Crystal  Symmetry  Functional  C13 [GPa]  C33 [GPa]  C44 [GPa]  Poisson's ratio from the Hill-averaged bulk and shear moduli  Polycrystalline P-wave velocity [km/s]  Polycrystalline transverse sound velocity [km/s]
trigonal MgCdZnTe₃  P3m1, no. 156  GGA-PBEsol  27.91  71.51  12.83  0.338  3.487  1.724